DFT results

rhombohedral RhIr4 (10-11) [R-3m, #166], thickness t = 4.7 Å / mBEEF (remark: doubtful: it includes the strain energy of another functional's geometry) / surface energy γ: 2.97 J/m^2